First-principles data

## the reaction Rh(EtCp)* → Rh* + (EtCp)* on Rh(211)
optB88-vdW//rev-vdW-DF2 results
remark: the same calculation in rev-vdW-DF2 missed its lab check; an earlier saddle may be higher
energy barrier for the surface reaction from the adsorbed initial state: 0.55 eV

## decomposition of chemisorbed or physisorbed SiH$_2$Cl to surface-bound SiH$_2$ and Cl on Ni/Si-terminated NiSi(111)
RPBE//rev-vdW-DF2 results
energy barrier for the surface reaction from the adsorbed initial state: 0.54 eV

## splitting of surface-bound ZnF into adsorbed zinc and fluorine atoms on Ru(0001)
r²SCAN+rVV10//rev-vdW-DF2 results
remark: the same calculation in rev-vdW-DF2 missed its lab check
energy barrier for the surface reaction from the adsorbed initial state: 0.39 eV

## surface reaction CH$_3$NH_ads → CH$_3$_ads + NH_ads on tetragonal WSi$_2$(112), Si termination
RPBE//rev-vdW-DF2 results
remark: the surface itself rearranges
energy barrier for the surface reaction from the adsorbed initial state: 2.57 eV

## CH$_3$C(CH$_2$)(CH$_3$)N* decomposition to CH$_3$C(CH$_2$)CH$_3$* + N* on the N termination of ε-TaN(10-11)
rev-vdW-DF2 results
remark: this method missed its lab check
energy barrier for the surface reaction from the adsorbed initial state: 0.71 eV

## dissociation of adsorbed Ti(CH$_2$)(CH$_3$) into adsorbed Ti(CH$_3$) and CH$_2$ on the Si-terminated C54 TiSi$_2$(111) surface
r²SCAN+rVV10//rev-vdW-DF2 results
remark: the same calculation in rev-vdW-DF2 missed its lab check
energy barrier for the surface reaction from the adsorbed initial state: 0.61 eV

## elementary step cyclo[CH$_2$CH$_2$CH$_2$CHCH]* → cyclo[CH$_2$CH$_2$CHCHCH]* + H* on the Al/Ir-terminated IrAl(110) surface
rev-vdW-DF2 results
remark: this method missed its lab check
energy barrier for the surface reaction from the adsorbed initial state: 0.81 eV
E$_{TS}$ − E(gas-phase reactant): -0.59 eV

## bond cleavage step SiCl$_2$N(C(CH$_3$)(NCH$_3$))(CH$_3$)* → SiClN(C(CH$_3$)(NCH$_3$))(CH$_3$)* + Cl* on the Si termination of IrSi(011) in the b < a < c setting
rev-vdW-DF2 results
remark: this method missed its lab check
energy barrier for the surface reaction from the adsorbed initial state: 0.03 eV